When β-silver telluride is calculated with r²SCAN, the sunlight absorbed by an opaque piece is 59 %, the daylight through a 10 nm film is 29 %, the width of hyperbolic range is 0.00 eV and the mean interband ε2 from 800 to 2500 nm is 4.5.
When NiRuZnAl (space group Pmmm) is calculated with r²SCAN, the colour CIELAB (L*) is 78, the colour CIELAB (a*) is -1, the colour CIELAB (b*) is 2 and the colour CIELAB (C*) is 2.
We ran r2SCAN+rVV10 on Fr2NaTlI6 (space group Fm-3m) and found that its mean electron effective mass is 0.18 electron masses.
When LuAu3 (space group Pmmn) is calculated with r²SCAN, the calculated band gap is 0.0 eV.